* Sn4PSe3 [I4/mmm], (100) surface, 8.7 Å film: DFT (r2SCAN) work function φ 4.23 eV
* orthorhombic ordered GaAs0.625Sb0.375 [Pmm2]: DFT (r2SCAN) theoretical largest Eg near the Fermi energy 0.290 eV, theoretical energy gap between occupied and unoccupied states 0.290 eV